DFT results

At the HISS level, WOBr2I2 (C2/m, no. 12) shows a DOS near EF (about ±0.4 eV) of 0.054 states/eV per atom.
At the PET-MAD-S 1.6 (machine-learned potential) level, the neutral silicon vacancy (V_Si) (site 2 of 5) in Sn3Si5C3Ge5 (Pm, no. 6) (32-atom supercell, elemental reference states) shows a formation energy of 2.70 eV.
At the PBEsol level, the (010) facet of Hf3PTe3 (P2_1/m, no. 11) (t_film = 3.8 Å) shows an E_surf of 0.95 J/m2.
According to optB88-vdW, Zr2Ru3In (P4/mmm, no. 123) has a DOS near EF (about ±0.4 eV) of 0.419 states/eV per atom.